Calculated properties

DFT (PBEsol) predicts that a neutral N vacancy (next to 2 Al, 1 Ga and 3 Y) in Y3In2Al2GaN8 [Cm] (32-atom cell) has a mean outward shift of the defect site's first shell of neighbours of 0.030 Å and a largest shift of a host atom of 0.353 Å.
DFT (r2SCAN) gives the neutral P vacancy (V_P) (site 4 of 4) in InAl2P3 [Pmm2] (24-atom cell) a mean outward shift of the defect site's first shell of neighbours of -0.115 Å and a largest shift of a host atom of 0.153 Å.
DFT (PBEsol) predicts that a neutral Si vacancy in Ni2Si [Pnma] (24-atom cell) has a mean outward shift of the defect site's first shell of neighbours of -0.019 Å and a largest shift of a host atom of 0.185 Å.
DFT (PBEsol) gives the neutral C vacancy (V_C) in Zr3CN [R32] (30-atom cell) a mean outward shift of the defect site's first shell of neighbours of 0.051 Å and a largest shift of a host atom of 0.094 Å.
DFT (PBE) predicts that the neutral Al vacancy (V_Al) (site 2 of 3) in BAl5N6 [R3] (48-atom cell) has a mean outward shift of the defect site's first shell of neighbours of 0.125 Å and a largest shift of a host atom of 0.233 Å.
PBE+D3(BJ) gives neutral Sn on the Te site (Sn_Te) (next to 3 Cd) in CdSnGe2Te2 [R3m] (24-atom cell) a mean outward shift of the defect site's first shell of neighbours of 0.446 Å and a largest shift of a host atom of 1.974 Å.
DFT (PBE) gives a neutral Sn-on-Si antisite in SnSiC2 [P-4m2] (32-atom cell) a mean outward shift of the defect site's first shell of neighbours of 0.228 Å and a largest shift of a host atom of 0.228 Å.
DFT (PBE) predicts that the neutral Al vacancy (V_Al) in Sc3Al2N5 [R-3m] (40-atom cell) has a mean outward shift of the defect site's first shell of neighbours of 0.115 Å and a largest shift of a host atom of 0.117 Å.
DFT (PBEsol) gives the neutral C vacancy (V_C) (5-fold site) in KLaC4 [C2] (24-atom cell) a mean outward shift of the defect site's first shell of neighbours of -0.303 Å and a largest shift of a host atom of 0.558 Å.
PBE+D3(BJ) predicts that the neutral Zr vacancy (V_Zr) in HfZrS4 [P-3m1] (24-atom cell) has a mean outward shift of the defect site's first shell of neighbours of -0.044 Å and a largest shift of a host atom of 0.070 Å.
DFT (r2SCAN) gives a neutral C vacancy (site 1 of 6) in GeSi5C6 [P3m1] (48-atom cell) a mean outward shift of the defect site's first shell of neighbours of 0.001 Å and a largest shift of a host atom of 0.076 Å.
rev-vdW-DF2 gives neutral Pd on the Pt site (Pd_Pt) in PdPtTe2 [R3m] (28-atom cell) a mean outward shift of the defect site's first shell of neighbours of 0.002 Å and a largest shift of a host atom of 0.012 Å.
DFT (PBE) gives the neutral Cd vacancy (V_Cd) in Au3Cd [Pm-3m] (32-atom cell) a mean outward shift of the defect site's first shell of neighbours of -0.061 Å and a largest shift of a host atom of 0.061 Å.
DFT (PBE) predicts that a neutral Ti vacancy (site 1 of 2) in LiSbTi2S6 [R3] (30-atom cell) has a mean outward shift of the defect site's first shell of neighbours of 0.038 Å and a largest shift of a host atom of 0.358 Å.
DFT (PBE) predicts that neutral In on the P site (In_P) in WZ indium(III) phosphide (36-atom cell) has a mean outward shift of the defect site's first shell of neighbours of 0.178 Å and a largest shift of a host atom of 0.218 Å.
DFT (r2SCAN) predicts that the neutral Pt vacancy (V_Pt) in YPtGa3 [I-4m2] (25-atom cell) has a mean outward shift of the defect site's first shell of neighbours of -0.137 Å and a largest shift of a host atom of 0.145 Å.
PBE+D3(BJ) gives the neutral W vacancy (V_W) (site 2 of 4) in W2S3Se [P3m1] (36-atom cell) a mean outward shift of the defect site's first shell of neighbours of -0.032 Å and a largest shift of a host atom of 0.121 Å.
DFT (PBE) gives the neutral Si vacancy (Vac_Si) (next to 3 Mo, 5 Si and 2 W) in VWMo2Si8 [I-4m2] (24-atom cell) a mean outward shift of the defect site's first shell of neighbours of -0.009 Å and a largest shift of a host atom of 0.129 Å.
DFT (PBEsol) gives the neutral Al vacancy (V_Al) (site 4 of 4) in InGaAl4N6 [Cm] (36-atom cell) a mean outward shift of the defect site's first shell of neighbours of 0.207 Å and a largest shift of a host atom of 0.288 Å.
PBE+D3(BJ) predicts that the neutral W vacancy (V_W) in TaW2MoS8 [P-6m2] (36-atom cell) has a mean outward shift of the defect site's first shell of neighbours of 0.043 Å and a largest shift of a host atom of 0.079 Å.
DFT (r2SCAN) gives neutral In on the Al site (In_Al) (next to 4 As) in In4Al2As5Sb [Cm] (36-atom cell) a mean outward shift of the defect site's first shell of neighbours of 0.144 Å and a largest shift of a host atom of 0.156 Å.
PBE+D3(BJ) gives neutral Se on the Ta site (Se_Ta) in TaMoSe4 [P-6m2] (24-atom cell) a mean outward shift of the defect site's first shell of neighbours of 0.112 Å and a largest shift of a host atom of 0.144 Å.
DFT (PBEsol) gives neutral As on the Zn site (As_Zn) (site 1 of 2) in CrZn3As2Cl2 [Cmm2] (32-atom cell) a mean outward shift of the defect site's first shell of neighbours of 0.351 Å and a largest shift of a host atom of 0.718 Å.
PBE+D3(BJ) gives neutral Nb on the W site (Nb_W) in WNbO4 [P-6m2] (24-atom cell) a mean outward shift of the defect site's first shell of neighbours of 0.029 Å and a largest shift of a host atom of 0.042 Å.
DFT (PBEsol) gives the neutral O vacancy (V_O) (site 4 of 4) in CdZnW2O8 [P2] (24-atom cell) a mean outward shift of the defect site's first shell of neighbours of 0.186 Å and a largest shift of a host atom of 0.913 Å.
DFT (PBEsol) predicts that the neutral Zn vacancy (V_Zn) (site 1 of 3) in MgZnO2 [P3m1] (36-atom cell) has a mean outward shift of the defect site's first shell of neighbours of 0.270 Å and a largest shift of a host atom of 0.393 Å.
DFT (r2SCAN) gives the neutral Sn vacancy (V_Sn) in GaSnTe2 [P4/mmm] (32-atom cell) a mean outward shift of the defect site's first shell of neighbours of -0.011 Å and a largest shift of a host atom of 0.061 Å.
DFT (PBE) predicts that a neutral Cr-on-Zr antisite in HfZrCrN3 [P3m1] (24-atom cell) has a mean outward shift of the defect site's first shell of neighbours of -0.071 Å and a largest shift of a host atom of 0.133 Å.
PBE+D3(BJ) gives the neutral Mo vacancy (V_Mo) (next to 3 S and 3 Se) in Mo2S3Se [Pmn2_1] (24-atom cell) a mean outward shift of the defect site's first shell of neighbours of -0.060 Å and a largest shift of a host atom of 0.429 Å.
DFT (PBEsol) predicts that a neutral In vacancy (site 3 of 4) in In3SbBi2 [Pmm2] (24-atom cell) has a mean outward shift of the defect site's first shell of neighbours of -0.057 Å and a largest shift of a host atom of 0.234 Å.
DFT (r2SCAN) gives the neutral O vacancy (V_O) (site 1 of 2) in barium peroxide [Pnma] (24-atom cell) a mean outward shift of the defect site's first shell of neighbours of -1.107 Å and a largest shift of a host atom of 1.123 Å.
DFT (PBE) gives the neutral Se vacancy (V_Se) in Pb2SSe [R-3m] (28-atom cell) a mean outward shift of the defect site's first shell of neighbours of -0.074 Å and a largest shift of a host atom of 0.079 Å.